Sc₄Ga₂O [I4/mmm, No. 139], (100) face, d_slab = 6.3 Å by r²SCAN+D3(BJ)-ATM => workfunction 3.04 eV
BaCaCdPBi [Cmc2₁, No. 36] by TM (remark: doubtful: it includes the strain energy of another functional's geometry) => formation energy per atom -0.84 eV atom⁻¹
Ca₃Ni₂Sn₄ [C2/m, No. 12], Sb(Sn) center (9-fold site), 1 in every 16 substituted by r²SCAN+rVV10 => density of states within about 0.4 eV of the Fermi energy 0.489 states/eV per atom
In2S2Te [I41md], P substituting for S, 1 in 12 by DFT (PBEsol) => calculated energy separation between the highest filled and lowest empty states 0.000 eV